| compound | case | functional | remark | energy difference from the wurtzite phase, E − E_wurtzite [meV per formula unit] |
|---|---|---|---|---|
| zinc blende GaN co-doped with 16.7% Li and 16.7% Ta on the cation sites | relaxed lattice parameters and positions (zero stress), one Ga32Li8Ta8N48 SQS, no configurational averaging | HSE06 on r2SCAN+rVV10 geometries | not checked against measurements | -21.5 |
| rock salt Zn0.67Mg0.33O with Na on 8.33% of the cation sites and compensating vacancies on 4.17% of the O sites | stress-free, one quasi-random Zn28Mg16Na4O46 cell | r²SCAN | the same calculation in r2SCAN+rVV10 missed its lab check | 2.2 |
| zinc blende GaN co-doped with 8.33% Zn and 8.33% Sn on the cation sites | relaxed lattice parameters and positions (zero stress), one Ga40Zn4Sn4N48 SQS, no configurational averaging | LDA | not checked against measurements | -4.1 |
| GaN:Mg,W (6.25 and 2.08 cat%, respectively), layered hexagonal structure with the layers fixed flat | relaxed lattice parameters and positions (zero stress), one Ga44Mg3WN48 SQS, no configurational averaging | LDA | not checked against measurements | 406.1 |
| GaN:Mg,Sn (8.33 and 8.33 cat%, respectively), layered hexagonal structure with the layers fixed flat | relaxed lattice parameters and positions (zero stress), one Ga40Mg4Sn4N48 SQS, no configurational averaging | HSE06 on r2SCAN+rVV10 geometries | not checked against measurements | 404.5 |
| AlN:Be,Ge (16.7 and 16.7 cat%, respectively), layered hexagonal structure with the layers fixed flat | relaxed lattice parameters and positions (zero stress), one Al32Be8Ge8N48 SQS, no configurational averaging | r²SCAN | not checked against measurements | 333.6 |
| rock salt Al0.67Sc0.33N with Ca on 8.33% of the cation sites and Hf on 8.33% of the cation sites | stress-free, one quasi-random Al24Sc16Hf4Ca4N48 cell | GGA-PBEsol | the same calculation in r2SCAN+rVV10 missed its lab check | -13.5 |
| rock salt ZnO with Se on 4.17% of the anion sites | variable-cell relaxation to zero stress, Zn48O46Se2 supercell | GGA-PBEsol | the same calculation in r2SCAN+rVV10 missed its lab check | 273.4 |